Li2ZnNi2TiO6 (C2/m) / DFT (r2SCAN) / calculated band-gap energy: 2.55 eV
Tl<sub>5</sub>VO<sub>5</sub> (P1, No. 1) / hybrid DFT (HSE06) / calculated band-gap energy: 2.29 eV
Ni<sub>3</sub>GaTeSe (P6<sub>3</sub>mc, No. 186) / DFT (r2SCAN) / calculated band-gap energy: 0.00 eV
YCu2ScO4 (R-3m) / an optimally tuned hybrid with spin-orbit coupling / calculated band-gap energy: 4.37 eV
ZnGeTeO6 (P321) / DD-r²SCANH with spin-orbit coupling / calculated band-gap energy: 4.82 eV
BiMo3Te3 (Imma) / r²SCAN+rVV10 / calculated band-gap energy: 0.00 eV
K<sub>4</sub>(O<sub>2</sub>)F<sub>2</sub> (Cmmm, No. 65) / hybrid DFT (HSE06) / calculated band-gap energy: 2.03 eV
erbium borate (P-1, No. 2) / r²SCAN+rVV10 (remark: 4f levels left out) / calculated band-gap energy: 5.77 eV
Hf<sub>2</sub>O<sub>3</sub>Se (P2<sub>1</sub>, No. 4) / DD-r²SCANH with spin-orbit coupling / calculated band-gap energy: 4.08 eV
YTiOsO6 (No. 149) / hybrid DFT (HSE06) / calculated band-gap energy: 2.70 eV
KNb<sub>3</sub>O<sub>5</sub>F<sub>6</sub> (P6<sub>3</sub>22, No. 182) / r²SCANh / calculated band-gap energy: 4.38 eV
Sr<sub>3</sub>YBi<sub>3</sub> (P2<sub>1</sub>3, No. 198) / hybrid DFT (HSE06) / calculated band-gap energy: 1.08 eV
Cd<sub>3</sub>Zn<sub>17</sub>O<sub>20</sub> (P-4, No. 81) / hybrid DFT (HSE06) / calculated band-gap energy: 2.07 eV
Lu<sub>3</sub>Au<sub>3</sub>Bi<sub>2</sub>Sb<sub>2</sub> (I2<sub>1</sub>3, No. 199) / hybrid DFT (HSE06) / calculated band-gap energy: 0.76 eV
calcium monocarbide (Immm, No. 71) / DFT (r2SCAN) / calculated band-gap energy: 0.00 eV
YSiS (P31m) / DFT (r2SCAN) / calculated band-gap energy: 0.00 eV